Q: What does HISS give for a Mg_Si center in Si (net spin 1 μB at charge -1 and 0 μB at charge -2) (remark: such values missed their lab check)?
A: The free-to-bound emission linewidth at 0 K (electron capture in charge state -1) is 0.18 eV and the spectral width of the emission at T = 0 K (h⁺ capture, initial q = -2) is 0.17 eV.

Q: What does HSE06 hybrid DFT give for Tc on Hf's site in monoclinic HfO2 (space group P21/c) (net spin 1 μB at charge +2 and 2 μB at charge +1) (remark: such values missed their lab check)?
A: The free-to-bound emission linewidth at 0 K (electron capture in charge state +2) is 0.53 eV.

Q: What does DD-r²SCAN give for a Rh_Zr center in monoclinic ZrO2 (net spin 0 μB at charge -1 and 1 μB at charge -2) (remark: one charge is never the lowest (negative U); the host also self-traps holes; such values missed their lab check)?
A: The spectral width of the emission at T = 0 K (h⁺ capture, initial q = -2) is 0.59 eV.

Task: estimate the HISS result for the Mn_Ga–Va_Ga pair in GaN (net spin 2 μB at charge -1 and 3 μB at charge -2) (remark: the spin is unsure; may be a broken-symmetry spin state; such values missed their lab check).
Answer: free-to-bound emission linewidth at 0 K (electron capture in charge state -1) 0.45 eV and spectral width of the emission at T = 0 K (h⁺ capture, initial q = -2) 0.43 eV

Task: estimate the r2SCAN meta-GGA result for N on Si's site in beta-Si3N4 (space group P63/m) (net spin 0 μB at charge -1 and 1 μB at charge -2) (remark: such values missed their lab check).
Answer: free-to-bound emission linewidth at 0 K (electron capture in charge state -1) 0.62 eV and spectral width of the emission at T = 0 K (h⁺ capture, initial q = -2) 0.63 eV

Q: What does HISS give for Mg on Si's site in α-quartz SiO2 (space group P3221) (net spin 1 μB at charge +1 and 0 μB at charge 0) (remark: it has rearranged away from the named sites; the same atoms are lower as another defect; such values missed their lab check)?
A: The free-to-bound emission linewidth at 0 K (electron capture in charge state +1) is 0.68 eV.

Q: What does DD-r²SCAN give for a Va_C center in 4H-SiC (on the quasi-cubic site of C, net spin 1 μB at charge +1 and 0 μB at charge 0, in a metastable form at charge 0) (remark: a lower electronic state was found; such values missed their lab check)?
A: The free-to-bound emission linewidth at 0 K (electron capture in charge state +1) is 0.41 eV and the spectral width of the emission at T = 0 K (h⁺ capture, initial q = 0) is 0.45 eV.

Q: What does DD-r²SCAN give for a vacancy of Si next to a vacancy of Si in zinc-blende SiGe (space group F-43m) (an ordered alloy, net spin 1 μB at charge +1 and 0 μB at charge 0) (remark: the same atoms are lower as another defect; it has rearranged away from the named sites; the spin is unsure; may be a broken-symmetry spin state; such values missed their lab check)?
A: The free-to-bound emission linewidth at 0 K (electron capture in charge state +1) is 0.08 eV.

Task: estimate the HISS result for an Ag_Ge center in Ge (net spin 1 μB at charge 0 and 2 μB at charge -1) (remark: the spin is unsure; such values missed their lab check).
Answer: free-to-bound emission linewidth at 0 K (electron capture in charge state 0) 0.05 eV and spectral width of the emission at T = 0 K (h⁺ capture, initial q = -1) 0.06 eV

Task: estimate the HISS result for As on O's site in β-Ga2O3 (space group C2/m) (on the O site with 4 Ga neighbours at a mean 2.01 Å, net spin 1 μB at charge +4 and 0 μB at charge +3) (remark: it has rearranged away from the named sites; one charge is never the lowest (negative U); an unsure charge correction; one vibration describes it poorly; the host also self-traps holes; such values missed their lab check).
Answer: spectral width of the emission at T = 0 K (h⁺ capture, initial q = +3) 0.46 eV

Q: What does DD-r²SCAN give for the Va_O–Va_O pair in ZnGaInO4 (space group P2/m) (with its cations ordered, on the O site with 3 In + 1 Zn neighbours at a mean 2.12 Å and the O site with 3 In + 1 Zn neighbours at a mean 2.12 Å, net spin 1 μB at charge +1 and 0 μB at charge 0, in a metastable form at charge 0) (remark: one charge is never the lowest (negative U); such values missed their lab check)?
A: The spectral width of the emission at T = 0 K (h⁺ capture, initial q = 0) is 0.41 eV.

Q: What does r2SCAN meta-GGA give for a S_O center in corundum (Al2O3) (net spin 1 μB at charge +1 and 0 μB at charge 0) (remark: one charge is never the lowest (negative U); such values missed their lab check)?
A: The free-to-bound emission linewidth at 0 K (electron capture in charge state +1) is 0.73 eV.